Calculated properties

1. Br4ITl5 [C2/m], (110) facet, 8.9 Å thin film: mBEEF CBM depth below vacuum 2.67 eV
2. AlPSSi [P3m1]: PET-OMat-S+D3(BJ) (machine-learned potential) average volume per atom 20.3 Å3/atom